reaction Ni(cyclo[CCHCHCHCH])* → Ni* + cyclo[CCHCHCHCH]* on Ni/Si-terminated NiSi(010) (axes b < a < c)
functional: rev-vdW-DF2
remark: this method missed its lab check; the saddle has no imaginary mode on a rigid slab
activation energy (Ea) relative to the adsorbed reactant state: 0.45 eV

chlorine transfer to the surface (Ta(CH3)3Cl2* → Ta(CH3)3Cl* + Cl*) on Al-terminated Al3Ta(110) with an initial Al adatom density of 17.2 nm⁻², 1.4 nm² cell
functional: r2SCAN+rVV10//rev-vdW-DF2
remark: the same calculation in rev-vdW-DF2 missed its lab check on clean surfaces' barriers
activation energy (Ea) relative to the adsorbed reactant state: 0.37 eV
transition-state level on the energy profile, with the gas-phase reactant as zero: -0.10 eV

elementary step NH2* → NH* + H* on the Si-terminated (210) surface of HfSi (cell with b < c < a)
functional: RPBE//rev-vdW-DF2
activation energy (Ea) relative to the adsorbed reactant state: 1.09 eV

RuCl4* → RuCl3* + Cl* on Ru(0001) precovered with 11.8 H/nm², surface cell area 1.02 nm²
functional: r2SCAN+rVV10//rev-vdW-DF2
remark: the same calculation in rev-vdW-DF2 missed its lab check on clean surfaces' barriers; may be bound too weakly, as this method favours another spin
activation energy (Ea) relative to the adsorbed reactant state: 0.41 eV
transition-state level on the energy profile, with the gas-phase reactant as zero: -4.04 eV
ETS(covered) − ETS(clean), both relative to the gas phase: 2.40 eV

surface reaction N2O_ads → N2_ads + O_ads on Ir(111) with 7.8 × 10¹⁴ cm⁻² of preadsorbed Cl, 1.03 nm² cell
functional: RPBE//rev-vdW-DF2
remark: the layer rearranges into a higher form than its reference, and a lower one may exist; the search may have missed a lower arrangement of the layer
activation energy (Ea) relative to the adsorbed reactant state: 1.41 eV
activation energy of the reverse reaction from the separately adsorbed products: 1.87 eV
transition-state level on the energy profile, with the gas-phase reactant as zero: 1.48 eV

CHOH(ads) → COH(ads) + H(ads) on Al-terminated NiAl(100)
functional: r2SCAN+rVV10//rev-vdW-DF2
remark: the same calculation in rev-vdW-DF2 missed its lab check
activation energy (Ea) relative to the adsorbed reactant state: 1.49 eV

Rh(acac)3* -> Rh(CH3C(O)CHC(CH2)O)(acac)2* + H* on Rh(111), Zn precoverage 15.9 per nm², 1.57 nm² cell, acac: acetylacetonate
functional: rev-vdW-DF2
remark: this method missed its lab check on clean surfaces' barriers
activation energy (Ea) relative to the adsorbed reactant state: 1.79 eV
transition-state level on the energy profile, with the gas-phase reactant as zero: 1.29 eV

reaction Al(CH3CH(CH2)CH3)3* → Al(CH3CH(CH2)CH3)2* + CH3CH(CH2)CH3* on Al/Sc-terminated Al3Sc(111) precovered with 2.0 Me-amd per nm², 2.03 nm² cell, Me-amd: N,N'-dimethylacetamidinate
functional: rev-vdW-DF2
remark: this method missed its lab check on clean surfaces' barriers; the layer rearranges into a higher form than its reference, and a lower one may exist
activation energy (Ea) relative to the adsorbed reactant state: 0.48 eV
transition-state level on the energy profile, with the gas-phase reactant as zero: -0.23 eV
ETS(covered) − ETS(clean), both relative to the gas phase: 1.08 eV